compound, space group, system, functional, remark, electron effective mass m* [m0]
monoclinic Na₂H₃CO₄F, P2₁/m, "under biaxial strain of +2% in the (010) plane, other dimensions fixed", PBE+D3(BJ), -, 0.59
Cd3ZnSe4, P21, +1.5% uniaxial strain along [001], r²SCAN, -, 0.10
Al7Te10, R32, -0.5% biaxial strain in the (10-10) plane, GGA-PBEsol, "doubtful: the k-points may have missed a band edge, or a crossing of bands", 0.74
orthorhombic GeZr₂O₆, C222, cell parameters taken from GeTi₂O₆, r²SCAN, -, 0.62